Computed values

Formula & Symmetry & Case & Theory & Remark & E$_f$ [eV] \\
\hline
In7GaPAs7 & P1 & neutral As vacancy (site 2 of 7), 32-atom cell, from the pure elements & vdW-DF-cx & doubtful: it includes the strain energy of another functional's geometry & 2.3 \\
MgSc2RuC & P4/mmm & neutral Mg interstitial, 30-atom cell, from the pure elements & r²SCAN+SOC & doubtful: it includes the strain energy of another functional's geometry & 6.1 \\
Y2Fe2CSi2 & C2/m & neutral Y vacancy, 28-atom cell, from the pure elements & HSE06 & doubtful: it includes the strain energy of another functional's geometry & 4.9 \\
Nb$_3$MoCo$_8$ & #8 & neutral Co monovacancy (V$_{Co}$) (site 2 of 6), 36-atom cell, from the pure elements & PBEsol & - & 2.0 \\
Hf$_5$CuZn$_4$ & #123 & neutral Zn monovacancy (V$_{Zn}$) (site 2 of 2), 40-atom cell, from the pure elements & PET-OMat-S (machine-learned potential) & - & 1.6 \\
Cd$_5$ZnS$_6$ & #6 & neutral Cd monovacancy (V$_{Cd}$) (site 2 of 5), 24-atom cell, from the pure elements & r2SCAN & - & 4.5 \\
Sr$_2$H$_3$B$_5$O$_{11}$ & #5 & neutral native B interstitial (B$_{i}$), 42-atom cell, from the pure elements & r2SCAN & - & 2.1 \\
Au$_3$Cu$_5$Sn$_8$ & #164 & neutral Sn monovacancy (V$_{Sn}$) (site 4 of 4), 48-atom cell, from the pure elements & HSE06 & doubtful: it includes the strain energy of another functional's geometry & 1.1 \\